PBE+D3(BJ) run on ordered In0.75Ga0.25Se [P3m1, #156] finished: computed energy band gap = 0.32 eV
PBE0 run on Sn2SeTe [Amm2], +3% biaxial strain in the (001) plane, other dimensions held finished: computed energy band gap = 1.23 eV